Computed values

Compound & System & Method & Remark & Result \\
\hline
gaseous LiCl & name: lithium chloride & binary-encounter-Bethe (BEB) theory on Hartree-Fock orbitals with an ωB97M-V threshold & not checked against measurements & peak value of the total electron ionisation cross-section Q_ion 6.19 Å²; electron impact energy at maximum σ_ion 55 eV \\
gaseous Ga(Me-amd) & name: (N,N'-dimethylacetamidinato)gallium & binary-encounter-Bethe (BEB) theory on Hartree-Fock orbitals with an ωB97M-V threshold & not checked against measurements & peak value of the total electron ionisation cross-section Q_ion 17.2 Å²; electron impact energy at maximum σ_ion 75 eV \\
gaseous Zr(MeCp)Me & name: methyl(methylcyclopentadienyl)zirconium & binary-encounter-Bethe (BEB) theory on Hartree-Fock orbitals with an ωB97M-V threshold & not checked against measurements; Hartree-Fock's electronic state may differ from DFT's & peak value of the total electron ionisation cross-section Q_ion 22.3 Å²; electron impact energy at maximum σ_ion 68 eV \\
gaseous Ge(OH)(acac) & name: (acetylacetonato)(hydroxo)germanium & binary-encounter-Bethe (BEB) theory on Hartree-Fock orbitals with an ωB97M-V threshold & not checked against measurements & peak value of the total electron ionisation cross-section Q_ion 18.2 Å²; electron impact energy at maximum σ_ion 82 eV \\
gaseous Ru(CO)4(NH3) & name: amminetetracarbonylruthenium & binary-encounter-Bethe (BEB) theory on Hartree-Fock orbitals with an ωB97M-V threshold & not checked against measurements; Hartree-Fock's electronic state may differ from DFT's & peak value of the total electron ionisation cross-section Q_ion 18.7 Å²; electron impact energy at maximum σ_ion 90 eV \\
gaseous SiH3(OAc) & name: (acetato)silane & binary-encounter-Bethe (BEB) theory on Hartree-Fock orbitals with an ωB97M-V threshold & not checked against measurements & peak value of the total electron ionisation cross-section Q_ion 10.5 Å²; electron impact energy at maximum σ_ion 84 eV \\
gaseous AlClBr2 & name: dibromochloroaluminium & binary-encounter-Bethe (BEB) theory on Hartree-Fock orbitals with an ωB97M-V threshold & not checked against measurements & peak value of the total electron ionisation cross-section Q_ion 13.0 Å²; electron impact energy at maximum σ_ion 64 eV \\
gaseous MoBr2(CO)4 & name: dibromotetracarbonylmolybdenum & binary-encounter-Bethe (BEB) theory on Hartree-Fock orbitals with an ωB97M-V threshold & not checked against measurements; Hartree-Fock's electronic state may differ from DFT's & peak value of the total electron ionisation cross-section Q_ion 21.7 Å²; electron impact energy at maximum σ_ion 79 eV \\
gaseous TiCl4(SMe2) & name: tetrachloro(dimethyl sulfide)titanium & binary-encounter-Bethe (BEB) theory on Hartree-Fock orbitals with an ωB97M-V threshold & not checked against measurements; Hartree-Fock's electronic state may differ from DFT's & peak value of the total electron ionisation cross-section Q_ion 23.7 Å²; electron impact energy at maximum σ_ion 72 eV \\
gaseous ZnEt2(PMe3) & name: diethyl(trimethylphosphine)zinc & binary-encounter-Bethe (BEB) theory on Hartree-Fock orbitals with an ωB97M-V threshold & not checked against measurements & peak value of the total electron ionisation cross-section Q_ion 26.5 Å²; electron impact energy at maximum σ_ion 74 eV \\
gaseous ZrCl2(OH) & name: dichloro(hydroxo)zirconium & binary-encounter-Bethe (BEB) theory on Hartree-Fock orbitals with an ωB97M-V threshold & not checked against measurements; Hartree-Fock's electronic state may differ from DFT's & peak value of the total electron ionisation cross-section Q_ion 12.1 Å²; electron impact energy at maximum σ_ion 74 eV \\
gaseous FeH(CO) & name: carbonylhydridoiron & binary-encounter-Bethe (BEB) theory on Hartree-Fock orbitals with an ωB97M-V threshold & not checked against measurements; Hartree-Fock's electronic state may differ from DFT's & peak value of the total electron ionisation cross-section Q_ion 6.25 Å²; electron impact energy at maximum σ_ion 87 eV \\
gaseous Ni(CO)2(NH3) & name: amminedicarbonylnickel & binary-encounter-Bethe (BEB) theory on Hartree-Fock orbitals with an ωB97M-V threshold & not checked against measurements; its ionization threshold is unsure; Hartree-Fock's electronic state may differ from DFT's & peak value of the total electron ionisation cross-section Q_ion 11.6 Å²; electron impact energy at maximum σ_ion 104 eV \\
gaseous CClBr2I & name: dibromochloroiodomethane & binary-encounter-Bethe (BEB) theory on Hartree-Fock orbitals with an ωB97M-V threshold & not checked against measurements & peak value of the total electron ionisation cross-section Q_ion 17.2 Å²; electron impact energy at maximum σ_ion 64 eV \\
gaseous FeCl(CO)2 & name: dicarbonylchloroiron & binary-encounter-Bethe (BEB) theory on Hartree-Fock orbitals with an ωB97M-V threshold & not checked against measurements; Hartree-Fock's electronic state may differ from DFT's; a ground state's spin is unsure & peak value of the total electron ionisation cross-section Q_ion 10.9 Å²; electron impact energy at maximum σ_ion 89 eV \\
gaseous BH2(OiPr) & name: isopropoxyborane & binary-encounter-Bethe (BEB) theory on Hartree-Fock orbitals with an ωB97M-V threshold & not checked against measurements & peak value of the total electron ionisation cross-section Q_ion 11.5 Å²; electron impact energy at maximum σ_ion 80 eV \\
gaseous Si(OMe)2(OiPr) & name: isopropoxodimethoxosilicon & binary-encounter-Bethe (BEB) theory on Hartree-Fock orbitals with an ωB97M-V threshold & not checked against measurements & peak value of the total electron ionisation cross-section Q_ion 20.2 Å²; electron impact energy at maximum σ_ion 82 eV \\
gaseous GeCl & name: chlorogermylidyne radical & binary-encounter-Bethe (BEB) theory on Hartree-Fock orbitals with an ωB97M-V threshold & - & peak value of the total electron ionisation cross-section Q_ion 7.29 Å² \\
gaseous SiF4(py) & name: tetrafluoro(pyridine)silicon & binary-encounter-Bethe (BEB) theory on Hartree-Fock orbitals with an ωB97M-V threshold & not checked against measurements & peak value of the total electron ionisation cross-section Q_ion 16.1 Å²; electron impact energy at maximum σ_ion 98 eV \\
gaseous Te(OH)(OMe) & name: hydroxo(methoxo)tellurium & binary-encounter-Bethe (BEB) theory on Hartree-Fock orbitals with an ωB97M-V threshold & not checked against measurements & peak value of the total electron ionisation cross-section Q_ion 10.5 Å²; electron impact energy at maximum σ_ion 76 eV \\
gaseous Ga(OAc) & name: (acetato)gallium & binary-encounter-Bethe (BEB) theory on Hartree-Fock orbitals with an ωB97M-V threshold & not checked against measurements & peak value of the total electron ionisation cross-section Q_ion 9.73 Å²; electron impact energy at maximum σ_ion 86 eV \\
gaseous PO2Br & name: bromodioxophosphorus & binary-encounter-Bethe (BEB) theory on Hartree-Fock orbitals with an ωB97M-V threshold & not checked against measurements & peak value of the total electron ionisation cross-section Q_ion 8.05 Å²; electron impact energy at maximum σ_ion 84 eV \\
gaseous OPh & name: phenoxyl radical & binary-encounter-Bethe (BEB) theory on Hartree-Fock orbitals with an ωB97M-V threshold & - & peak value of the total electron ionisation cross-section Q_ion 12.7 Å² \\
gaseous TaHF3 & name: trifluorohydridotantalum & binary-encounter-Bethe (BEB) theory on Hartree-Fock orbitals with an ωB97M-V threshold & not checked against measurements; Hartree-Fock's electronic state may differ from DFT's & peak value of the total electron ionisation cross-section Q_ion 6.98 Å²; electron impact energy at maximum σ_ion 106 eV \\